DFT results

| Compound | Space group | Functional | Shear modulus [GPa] | Modulus of elasticity in tension [GPa] |
|---|---|---|---|---|
| Sc2Ta3Ge4 | Pnma | r2SCAN | 93 | 233 |
| ZnTm2S4 | Pnma, no. 62 | r2SCAN | 33 | 87 |